First-principles data

| compound | symmetry | system | functional | remark | result |
|---|---|---|---|---|---|
| the aqueous cleavage of the Si-Si bond of SiH2(SiH3)-SiH3 (a cluster model of silicon) by F⁻ | - | 6 further explicit waters, etchant at 1 mol/L, associative path | LC-ωPBE-D3(BJ)/SMD//B3LYP-D4 | this method missed its lab check; the change with temperature is unreliable | log10 of the Eyring rate constant per bond (s⁻¹) at 80 °C and 1 M etchant -5.7 |
| OsAl | Pm-3m | Rh migration by the vacancy mechanism, on Os's site, paired with a vacancy of Os | DFT-r2SCAN | - | QTAIM (Bader) net atomic charge of Rh at the saddle point -1.75 e; μ(Rh) at the transition state 0 μB; relaxation volume at the saddle point 1.7 Å3; minimum Rh-Al distance at the transition state 2.59 Å; minimum Rh-Os distance at the transition state 2.91 Å |
| hexagonal germanium oxide | - | defect pair of a F-for-O substitution and an Y-for-Ge substitution (F_O–Y_Ge), charge +1, spin 1/2, about C1 symmetry, nucleus: O with 1 Ge at 1.71 Å and 1 Y at 2.05 Å, 2.85 Å from the atom with the most spin | r²SCAN on HSE06 geometries | in a test radical the isotropic part was over 25% off the all-electron value | ¹⁷O Fermi contact term -13.8 MHz; axial component of the ¹⁷O hyperfine tensor, (A∥ − A_iso)/2 -10.2 MHz |
| all-amorphous HfO2-on-InGa3Zn2O8 stack | - | O atom (bonded to 1 H at 1.00 Å and 3 Hf at 2.17 to 2.31 Å; bonded to the added H; 3.3 Å into the amorphous HfO2 from the interface) at an O vacancy with added 2 H (charge +4; 1.0 Å into the amorphous HfO2 from the interface) in a stack | PBEsol ΔSCF on HSE06 geometries | atoms' shifts narrowly missed their lab check; one small model of the interface; includes a wider rearrangement of the stack; the passivant doesn't stay bonded at the defect | ΔBE (O 1s, same atom, with defect minus without) 1.71 eV; contribution of initial-state effects to the oxygen 1s XPS shift compared with the same atom without the defect 1.17 eV; final-state term of ΔEB(O 1s) relative to the same atom in the defect-free model 0.54 eV |
| elementary step C2H4* + O* → CH2CH* + OH* on Rh(100) | - | - | harmonic transition-state theory on rev-vdW-DF2 | this method missed its lab check on barriers | log10 of the forward rate constant in s⁻¹ at 200 °C, per site at unit coverages 1.7; log10 of the forward rate constant in s⁻¹ at 300 °C, per site at unit coverages 3.5; log10 of the forward rate constant in s⁻¹ at 400 °C, per site at unit coverages 4.7; log10 of the site-normalized backward rate constant in s⁻¹ at unit coverages, 300 °C 1.9 |
| amorphous Si3N4 with 4.3 F and 4.3 NH per nm² | - | etch step (*N)2(*NH)SiF + HF(g) + HF(g) → (*N)(*NH)SiF2 + *NH + HF(g) (HF breaking the Si-N back bond (to *N), with a second HF as the proton's relay), at the Si that starts bonded to F at 1.59, N at 1.69, N at 1.80 and N at 1.84 Å, whose 1.80 Å bond breaks, 1.16 nm² cell | rev-vdW-DF2//r²SCAN+rVV10 | not checked against measurements; its edge-sharing tetrahedra may be unusually reactive; one patch of a glass that a learned potential made; one site of one small amorphous model; the surface is metastable, as it has a lower form | E(adsorbed products) − E(separated reactants) -0.57 eV |
| Si(110), with one H on each top Si atom | - | etch step (*Si)(*SiH)2SiCl + Cl2(g) → (*SiH)2SiCl2 + *SiCl (Cl2 breaking the Si-Si back bond), 1.25 nm² cell | HSE06-D3(BJ)//r²SCAN+rVV10 | its k-points omit Γ, so the gap may be too wide | computed electronic band gap of the thin slab prior to the step, with surface states included 2.51 eV; E_HOMO − E_vac of the slab before reaction -5.71 eV; E_LUMO − E_vac of the slab before reaction -3.20 eV; computed E_LUMO − E_HOMO of the reacted thin slab (surface states counted, any gas product removed) 2.52 eV; position of the slab's highest occupied electronic level after the step and loss of any gaseous product (vacuum level set to zero) -6.05 eV; bottom of the slab's unoccupied states relative to vacuum at the end of the step, with any evolved gas removed -3.52 eV |
| Bi substituting for Cu at the Σ9 (221)[1-10] symmetric tilt grain boundary in fcc Cu | - | one Bi atom per 0.39 nm² of boundary, pulled along its normal at 0 K with the lateral lattice held, 80-site bicrystal 5.1 Å across at its narrowest with boundaries 12 Å apart, strain counted from the clean bicrystal's length, tension positive | RPBE | - | normal component of stress at 0% extension -4.6 GPa; normal component of stress at 3% extension -1.1 GPa; normal component of stress at 6% extension 2.5 GPa; normal component of stress at 9% extension 5.7 GPa; normal component of stress at 12% extension 8.1 GPa; normal component of stress at 13.5% extension 8.3 GPa |